- monoclinic O4OsRb4 in C2/m: MACE-MPA-0+D3(BJ) (machine-learned potential) polycrystalline shear modulus in the Voigt-Reuss-Hill approximation 13.24 GPa, E_Hill 34.77 GPa, Poisson's ratio (Voigt–Reuss–Hill average) 0.313, aggregate compressional wave velocity V_P 3.089 km/s, transverse elastic wave velocity in the polycrystal 1.612 km/s, Debye temperature Θ_D from the average sound velocity 192.9 K